Computed values

monoclinic Ti₄Ta₂Ge₃C₃ (space group C2/c, no. 15)
functional: r2SCAN
heat of formation: -0.79 eV per atom

orthorhombic Cu₆Zn₅Al (space group Cmmm, no. 65)
functional: r2SCAN
heat of formation: -0.14 eV per atom

SbCNS3F6 (space group P-1)
functional: r²SCAN+rVV10
heat of formation: -1.39 eV per atom

C12H24N3O12Tb (space group R3)
functional: r²SCAN+rVV10
heat of formation: -0.81 eV per atom

tetragonal RbBrCl (space group I4/mmm, no. 139)
functional: r²SCAN+rVV10
heat of formation: -1.53 eV per atom

KAgC2 (space group P4/mmm)
functional: r2SCAN
heat of formation: 0.32 eV per atom

orthorhombic Ti₂Pd₅Au (space group Pbam, no. 55)
functional: r2SCAN
heat of formation: -0.56 eV per atom

SrCaZnIn (space group F-43m)
functional: r2SCAN
heat of formation: -0.37 eV per atom

Cu2ZrTeSeS (space group C2/m)
functional: r2SCAN
heat of formation: -0.85 eV per atom

monoclinic Na₂NiPtO₄ (space group P2/m, no. 10)
functional: r²SCAN+U
heat of formation: -1.37 eV per atom

NaFe2Br6 (space group C2)
functional: r²SCAN+U+rVV10
heat of formation: -0.90 eV per atom

orthorhombic Sr₃Rh₃Cu₈ (space group Immm, no. 71)
functional: r2SCAN
heat of formation: -0.04 eV per atom

monoclinic MgCrSi₂O₆ (space group P2₁/c, no. 14)
functional: r²SCAN+U
heat of formation: -2.84 eV per atom

Pd5GaAl2 (space group Pbam)
functional: r2SCAN
heat of formation: -0.78 eV per atom

Bi2MnSe4 (space group C2/m)
functional: r²SCAN+rVV10
heat of formation: -0.53 eV per atom

Cs3AsO4 (space group Pnma)
functional: r2SCAN
heat of formation: -1.86 eV per atom
expt.: Cs3AsO4 (phase not stated): formation enthalpy -1668.5 kJ/mol (298.15 K)

trigonal Ti₃CoNi₂ (space group P3̄m1, no. 164)
functional: r2SCAN
heat of formation: -0.34 eV per atom

orthorhombic Mn₃RhP₂ (space group Pmc2₁, no. 26)
functional: r2SCAN
heat of formation: -0.65 eV per atom

triclinic Gd₃UO₇ (space group P1̄, no. 2)
functional: r²SCAN+U
heat of formation: -3.79 eV per atom

hexagonal Na₂LaCeSn₂ (space group P6̄m2, no. 187)
functional: r2SCAN
heat of formation: -0.61 eV per atom

orthorhombic Rb₂GaAlSe₄ (space group Fddd, no. 70)
functional: r²SCAN+rVV10
heat of formation: -1.21 eV per atom

monoclinic Hf₆As₂S (space group C2/m, no. 12)
functional: r2SCAN
heat of formation: -0.93 eV per atom

K2O2 (space group Cmce)
functional: r2SCAN
heat of formation: -1.18 eV per atom
expt.: formation enthalpy -494.1 kJ/mol (298.15 K)

C3H10Cl2N2Pt (space group Pbcm)
functional: r²SCAN+rVV10
heat of formation: -0.37 eV per atom